formula  space group  system  functional  remark  result
oxygen interstitial (O_i) in the vicinity of the SiO$_{2}$–4H-SiC(11$\bar{2}$0) interface  -  0.6 Å into the amorphous SiO2 from interface 1, bonded to 2 Si at charge +2, bonded to 2 Si at charge -2  DFT (r2SCAN)  one site in one model; its rebonding leaves an atom further out short of a bond; the defect moves or rebonds away from this site; its depth differs with its charge; the same calculation in HSE06 missed its lab check  effective correlation energy U (charge 0) 1.75 eV
α-cristobalite SiO$_{2}$(101) with a single-silanol density of 4.9 nm⁻²  -  reaction O-SiH2(NEt2)* + NH3 → O-SiH(NH2)(NEt2)* + H2 (co-reactant's ligand exchange; following O-H* + SiH2(NEt2)2 → O-SiH2(NEt2)* + HNEt2; the grafted Si is bonded to one O of the surface), 1.63 nm² cell  HSE06-D3(BJ)//r2SCAN+rVV10 with a CCSD(T) cluster correction  r2SCAN+rVV10 missed its lab check on barriers; a higher saddle may lie on the way  activation barrier (from the adsorbed state) 1.64 eV; transition-state energy (relative to the separated reactants) 0.95 eV; reverse barrier (from the adsorbed products) 1.71 eV
monoclinic ZrO$_{2}$  -  C–Sr complex (C$_{O}$–Sr$_{Zr}$), charge +1, spin 1/2, on the O site with 3 Zr at a mean 2.09 Å, about C1 symmetry, nucleus: O with 1 C at 1.35 Å, 2 Zr at 2.12 to 2.66 Å and 1 Sr at 2.34 Å, 1.35 Å from the atom with the most spin  hybrid DFT (HSE06)  this charge is never the stable one  isotropic ¹⁷O hyperfine coupling a -13.4 MHz; axial ¹⁷O hyperfine coupling b (A∥ = a + 2b) -18.2 MHz; quadrupole coupling eQVzz/h of ¹⁷O -7.55 MHz; field-gradient asymmetry η 0.23; net spin on the atom (in its Voronoi cell) 0.108 electrons; net s spin on the atom (in its PAW sphere) 0.002 electrons
reaction of PtF$_{6}$ with CH$_{3}$CH$_{2}$OH to form Pt(CH$_{3}$CH$_{2}$O)F$_{5}$ and HF in the gas phase  -  -  ωB97M-V//ωB97X-D3(BJ)  this method missed its lab check on activation energies; strong spin-orbit coupling is left out  transition-state enthalpy at 298 K (relative to the separated reactants, triplet path, step 2 of 2) -64.4 kJ/mol
initially bare W(100), after adsorbing 20.0 F per nm²  -  removal of one surface atom as WF6(g), 0.80 nm² cell  rev-vdW-DF2//r2SCAN+rVV10  not checked against measurements; a rebuilt layer, which a real surface needn't reach; an upper bound; r2SCAN+rVV10's magnetism here may be an artefact  removal energy (at the easiest site found, with any ligands taken from the surface) 0.16 eV
pristine (101) facet of anatase TiO$_{2}$  -  Cl atom (bonded to Si, and to Ti of the surface) of intact adsorbed SiMe3Cl, coverage 0.86 per nm²  PBEsol ΔSCF on r2SCAN+rVV10 geometries  its lab check passed, but had no case like this; at best metastable, as a reacted form is lower  core-level Cl 2p3/2 binding energy (from the vacuum level of the adsorbate-free surface, calibrated to one measured line) 205.09 eV
zircon-type HfSiO$_{4}$  -  Ag at the Hf position, with the pure elements as reservoirs  hybrid DFT (HSE06)  a hybrid suits this metal reservoir poorly; not checked against measurements  formation energy with Fermi level at valence band top (charge -3) 22.68 eV
gaseous MoCl5(py)  -  name: pentachloro(pyridine)molybdenum  ωB97M-V//ωB97X-D3(BJ)  -  change in the cation's energy on relaxing from the neutral's geometry -0.18 eV; change in the anion's energy on relaxing from the neutral's geometry -0.31 eV
substitutional N on the O site in amorphous Ga-Zn-O (Ga:Zn = 5:1)  -  at an O site originally bonded to Ga at 1.84 Å, Ga at 1.86 Å, Ga at 2.01 Å, Fermi level at the conduction band minimum, against ½N2 and ½O2  DD-PBE0  a learned potential made the glass; not checked against measurements, and a related check on crystals missed; a single hole may be bound too weakly; one site in one model; may include the glass's own relaxation  formation energy (charge 0) 4.54 eV
indium zinc oxide (amorphous, 1 In per 2 Zn)  -  In atom (bonded to 5 O and 1 H; to 6 O without the defect; 2.10 Å from the defect) at an O vacancy holding two H (charge 0; as two H on metals; the missing O was bonded to 1 In and 3 Zn; nearest metals Zn at 1.9 Å, Zn at 2.0 Å, In at 2.1 Å, Zn at 2.7 Å and Zn at 2.9 Å)  DFT (r2SCAN)  such values missed their lab check, which had only other elements; a learned potential made the glass  quadrupole coupling C_Q of ¹¹⁵In 147 MHz; field-gradient asymmetry η 0.54
gas-phase ligand exchange Mo((CH3)3CN)2Cl2 + Al(CH3)3 → Mo((CH3)3CN)2(CH3)Cl + Al(CH3)2Cl  -  -  ωB97X-D3(BJ)  -  reaction entropy at 298 K and 1 bar 7.3 J/(mol K); zero-point contribution to the reaction enthalpy 3.0 kJ/mol
reaction W(CH3)* → W* + CH3* on Si-terminated tetragonal WSi2(112) precovered with 14.5 Si per nm²  -  1.24 nm² cell  r2SCAN+rVV10//rev-vdW-DF2  the same calculation in rev-vdW-DF2 missed its lab check on clean surfaces' barriers; an adsorbed state may be short-lived; the surface itself rearranges; the search may have missed a lower arrangement of the layer  reverse activation barrier from the separately adsorbed products 1.86 eV
the reaction cyclo[CH(SiH2)CHCHCHCH]* → (Cp)* + SiH2* on Co/Si-terminated CoSi2(110)  -  -  rev-vdW-DF2  this method missed its lab check  activation barrier from the adsorbed reactant 0.64 eV
GaN  -  Ca–S complex (Ca$_{Ga}$–S$_{N}$), net spin 1 μB at charge +1 and 0 μB at charge 0  DFT (r2SCAN)  one charge would lose its carrier to a band; this method missed its lab check  transition level above valence band (+1/0) -0.04 eV; transition level below conduction band (+1/0) 2.41 eV
amorphous Ga-Zn oxide (Ga:Zn = 1:2)  -  Ga atom (with a share of the trapped electrons; neighbours O at 1.86, 1.89 and 1.94 Å; nearest metal Ga at 2.47 Å; 3.79 Å from the defect) at interstitial H (charge -1; as a hydroxyl; nearest metals Zn at 2.4 Å, Zn at 2.5 Å, Ga at 2.6 Å, Zn at 2.7 Å and Ga at 3.2 Å)  HSE06 ΔSCF on r2SCAN geometries  not checked against measurements; a learned potential made the glass; the structure isn't a minimum in HSE06; metals trap two of the electrons, and in HSE06 such forms are almost never as stable as charge +1; includes a lasting rearrangement of the glass; without the cell's charged background, about 0.2 eV higher per unit of positive charge  core-level Ga 2p binding-energy shift (relative to its element's mean in the defect-free film) 0.08 eV
aqueous Si–Ge hydrolysis (cluster: SiH(GeH$_{3}$)$_{2}$-GeH$_{3}$, model for: SiGe, reagent: H2O, assisting species: H$_{3}$PO$_{4}$)  -  3 further explicit waters, etchant at 1 mol/L, direct path with no adduct  B3LYP-D4/C-PCM  this method missed its lab check; ωB97M-V's barriers for Ge and SiGe are far above those from measured etch rates  Gibbs energy rise at 25 °C (between the two points that set ωB97M-V's barrier) 145.9 kJ/mol
β-Ga2O3  C2/m  Hf on Ga's site next to interstitial O, charge 0, spin 1/2, on the Ga site with 6 O at a mean 2.00 Å, about C1 symmetry, nucleus: Ga with 6 O at 1.86 to 2.19 Å, 3.34 Å from the atom with the most spin  r2SCAN on HSE06 geometries  this charge is never the stable one  quadrupole coupling eQVzz/h of ⁶⁹Ga -24.7 MHz; net spin on the atom (in its Voronoi cell) -0.002 electrons
CuAu-I ordered InGaAs$_{2}$  -  Si at the Ga position, In and Ga in alternate (001) planes (the real alloy is mostly random), charge +1, D2d symmetry, local vibrational mode: the 2nd highest of 2  PBEsol at r2SCAN's lattice  -  harmonic wavenumber (64-site cell, one k-point) 338 cm-1
ZnO  -  Ag at the Zn position, in its lowest form at each charge  hybrid DFT (HSE06)  not checked against measurements  change in formation energy at a hydrostatic volume change of -1.5% (charge -1, Fermi level at the valence band top) 101 meV; change in formation energy at a hydrostatic volume change of +1.5% (charge -1, Fermi level at the valence band top) -101 meV; change in formation energy at -2% biaxial strain in the (001) plane (charge -1, Fermi level at the valence band top) 93 meV; change in formation energy at +2% biaxial strain in the (001) plane (charge -1, Fermi level at the valence band top) -139 meV; change in formation energy at -1% strain under uniaxial stress along [100] in the most favourable orientation (charge -1, Fermi level at the valence band top) -2 meV; change in formation energy at +1% strain under uniaxial stress along [100] in the most favourable orientation (charge -1, Fermi level at the valence band top) -35 meV
single Cs atom on freestanding monolayer 1H-MoTe$_{2}$ with a V_Mo defect  -  -  RPBE on r2SCAN+rVV10 geometries  not checked against measurements; assumes that the spin changes freely  barrier to pass through the sheet from where it lands 4.40 eV
HfZrO4  Pc  Ta on Hf's site, polar orthorhombic phase, Hf and Zr in alternate (001) planes, charge -1, spin 1, about C1 symmetry, nucleus: Ta with 7 O at 2.11 to 2.30 Å, part of the defect and with the most spin  DD-PBE0 on HSE06 geometries  transition-metal guests' couplings missed their lab check; much of the isotropic part may be the PAW potential's error; the PAW potential made test molecules' isotropic parts too large; the orbital term is left out, and may be large; the isotropic part lacks core polarization  isotropic ¹⁸¹Ta hyperfine coupling a -485 MHz
alpha-Al$_{2}$O$_{3}$  R$\bar{3}$c  Y–vacancy complex (Y$_{Al}$–Vac$_{O}$), charge -1, spin 1/2, about C1 symmetry, nucleus: O with 4 Al at 1.83 to 1.98 Å, 3.15 Å from the atom with the most spin  r2SCAN on HSE06 geometries  -  quadrupole coupling eQVzz/h of ¹⁷O 1.97 MHz; net spin on the atom (in its Voronoi cell) 0.035 electrons
V_Ga near the interface of pseudomorphic In$_{0.5}$Ga$_{0.5}$As on InP(001)  -  8.1 Å into the In0.5Ga0.5As from interface 1, at a site bonded to 4 As  hybrid DFT (HSE06)  one site in one model; one charge is only metastable; the defect moves or rebonds away from this site; not converged with the cell's size; this method missed its lab check  transition level above valence band of In0.5Ga0.5As (+1/-3) 0.56 eV; transition level below conduction band of In0.5Ga0.5As (+1/-3) -0.05 eV; transition level above valence band of InP (+1/-3) 1.03 eV; transition level below conduction band of InP (+1/-3) 0.29 eV
α-Ga2O3 (R-3c) with Ge on 1.56% of the Ga sites (6.5×10²⁰ cm⁻³)  -  periodic array of neutral dopants, at the undoped r2SCAN lattice, no spin-orbit coupling  TASK on r2SCAN geometries  not checked against measurements  Fermi level above the conduction band edge 0.815 eV